Calculations on IrAgCuAl9 (P4mm) with GGA-PBEsol yield a ΔEf of -0.15 eV/atom.

With GGA-PBEsol, we obtain for Nb3AsP2 (Cm) (Cm order with 25% unlike pairs) a ΔEf of -0.99 eV/atom.

With GGA-PBEsol, we obtain for intermetallic Mo₂Ru₃ (P-3m1, no. 164) a ΔEf of 0.14 eV/atom.

With GGA-PBE, we obtain for In₃P₂As (P3m1, no. 156) a ΔEf of -0.24 eV/atom.